DFT results

According to DD-PBE0 on HSE06 geometries, a Li–Fe defect pair (LiGa–FeGa) in beta-gallium sesquioxide [C2/m] (charge 0, spin 5/2, on the Ga site with 4 O at a mean 1.84 Å and the Ga site with 6 O at a mean 2.00 Å, about C1 symmetry, nucleus: Li with 4 O at 1.81 to 2.00 Å, part of the defect, 3.27 Å from the atom with the most spin) has an isotropic HFCC of ⁷Li of -0.27 MHz, an axial component b of the ⁷Li hyperfine tensor (A∥ = A$_{iso}$ + 2b) of -0.67 MHz, a C$_{Q}$(⁷Li) of 0.17 MHz and an atomic spin population (Voronoi partitioning) of 0.000 electrons.